DFT results

Q: What does r2SCAN+D3(BJ) give for a two-dimensional crystal of ScBi₄SbTe₉ in Cm (2 layers)?
A: The calculated minimum direct energy gap is 0.995 eV.

Task: estimate the GGA-PBEsol result for a neutral missing Ir atom (next to 8 Hf, 4 Ir and 2 Rh) in Hf₆Ir₅Rh in P1̄ (24-atom cell).
Answer: average DOS within approximately ±0.4 eV of the Fermi level 0.531 states/eV per atom

Q: What does GGA-PBEsol give for a Li-for-Mg substitution in BaMg₂Si₂ in I4/mmm (1 in 10)?
A: The average DOS within approximately ±0.4 eV of the Fermi level is 0.299 states/eV per atom.

Task: estimate the HSE result for a Te-for-Ti substitution in TiS₂ (titanium disulfide) in I4₁/amd (1 in 8) (remark: doubtful: it includes the strain energy of another functional's geometry).
Answer: substitution energy E_sub 4.7 eV